CsTlBr2 (space group R-3m), neutral Cs-on-Tl antisite, 28-atom cell, from the pure elements by TM (remark: doubtful: it includes the strain energy of another functional's geometry) → E$_{f}$ -2.15 eV
Rh$_{2}$CuSi (rhodium copper silicide) (space group P4/mmm), Rh$_\text{Cu}$[0] defect, 32-atom cell, from the pure elements by vdW-DF-C09 (remark: doubtful: it includes the strain energy of another functional's geometry) → E$_{f}$ 1.21 eV
HfNb11 (space group C2/m), neutral Nb vacancy (site 3 of 5), 36-atom cell, Nb-rich by DFT-PBEsol → E$_{f}$ 2.79 eV
Hg$_{2}$Zn$_{2}$OF$_{6}$ (space group Fd-3m), v$_\text{F}$[0] defect, 44-atom cell, from the pure elements by r2SCAN+D4 → E$_{f}$ 3.70 eV
CdZnSn$_{2}$As$_{4}$ (cadmium zinc tin arsenide) (space group I-4), v$_\text{Zn}$[0] defect, 40-atom cell, from the pure elements by DFT-r2SCAN (remark: doubtful) → E$_{f}$ 2.37 eV
Ti$_{2}$MnIr$_{2}$CuGa$_{2}$ (space group P-4m2), Ti$_\text{Cu}$[0] defect, 32-atom cell, from the pure elements by DFT-PBEsol → E$_{f}$ 0.20 eV
NaBiHf2O6 (space group C2/m), neutral Na-on-Hf antisite, 30-atom cell, from the pure elements by DFT (LDA) (remark: doubtful: it includes the strain energy of another functional's geometry) → E$_{f}$ 8.04 eV
HfPtTe$_{4}$ (hafnium platinum telluride) (space group P-3m1), Hf$_\text{Te}$[0] defect (next to 3 Hf), 24-atom cell, from the pure elements by MACE-MPA-0 (machine-learned potential) (remark: doubtful: it includes the strain energy of another functional's geometry) → E$_{f}$ 3.44 eV
Hf$_{3}$Rh$_{3}$Ni$_{2}$B (hafnium rhodium nickel boride) (space group P-62m), Ni$_\text{Hf}$[0] defect, 27-atom cell, from the pure elements by BEEF-vdW (remark: doubtful: it includes the strain energy of another functional's geometry) → E$_{f}$ 1.73 eV
InGa2TeSe2 (space group P3m1), neutral Ga vacancy (next to 1 In and 3 Te), 48-atom cell, from the pure elements by HSE06+D3(BJ) (remark: doubtful: it includes the strain energy of another functional's geometry) → E$_{f}$ 2.67 eV
intermetallic LaScNi$_{10}$ (space group Pmmm), v$_\text{Ni}$[0] defect (site 1 of 5), 24-atom cell, from the pure elements by WC (remark: doubtful: it includes the strain energy of another functional's geometry) → E$_{f}$ 2.06 eV
intermetallic TiNi$_{2}$Al$_{5}$ (space group I4/mmm), v$_\text{Al}$[0] defect (13-fold site), 32-atom cell, from the pure elements by r2SCAN+rVV10 → E$_{f}$ 2.74 eV
TaSiC$_{2}$ (space group P-4m2), v$_\text{C}$[0] defect (next to 2 Si and 2 Ta), 32-atom cell, from the pure elements by DFT-HSE06 (remark: doubtful: it includes the strain energy of another functional's geometry) → E$_{f}$ 2.12 eV
intermetallic Fe$_{2}$CoGa (space group P4/mmm), N$_\text{i}$[0] defect, 32-atom cell, from the pure elements by DFT-PBEsol → E$_{f}$ -0.88 eV
Ga3Al4P7 (space group R3), neutral Ga vacancy, 28-atom cell, from the pure elements by MACE-MPA-0 (machine-learned potential) → E$_{f}$ 2.89 eV
PbGaBO$_{4}$ (space group Pnma), v$_\text{Ga}$[0] defect, 28-atom cell, from the pure elements by SOGGA (remark: doubtful: it includes the strain energy of another functional's geometry) → E$_{f}$ 9.50 eV
Li$_{2}$CrCl$_{4}$ (lithium chromium chloride) (space group C2/c), Cr$_\text{i}$[0] defect, 28-atom cell, from the pure elements by DFT-r2SCAN (remark: not the ground state) → E$_{f}$ 2.20 eV
intermetallic TiV$_{7}$ (space group R-3m), Va$_\text{V}$[0] defect (next to 1 Ti and 7 V), 32-atom cell, Ti-rich by DFT-HSE06 (remark: doubtful: it includes the strain energy of another functional's geometry) → E$_{f}$ 1.55 eV
Zr3PbO8 (space group I-42m), neutral Zr vacancy (8-fold site), 24-atom cell, from the pure elements by DFT-HSE06 → E$_{f}$ 17.39 eV
Sc$_{5}$Bi$_{4}$Te (scandium bismuth telluride) (space group I4/m), v$_\text{Bi}$[0] defect, 30-atom cell, from the pure elements by DFT-PBEsol → E$_{f}$ 2.94 eV
GeSiC (space group P1), Si$_\text{Ge}$[0] defect (site 1 of 4), 48-atom cell, from the pure elements by DFT-r2SCAN → E$_{f}$ -0.26 eV
Ga7As6Sb (space group Cm), neutral Sb-on-As antisite (site 5 of 6), 42-atom cell, from the pure elements by DFT-r2SCAN → E$_{f}$ 0.62 eV
Pt5Se8Te2 (space group P3m1), neutral Pt-on-Te antisite (site 1 of 2), 45-atom cell, from the pure elements by rVV10 (remark: doubtful) → E$_{f}$ 0.89 eV
intermetallic RhPtAl$_{2}$ (space group Cmmm), v$_\text{Al}$[0] defect, 32-atom cell, from the pure elements by DFT-r2SCAN → E$_{f}$ 1.83 eV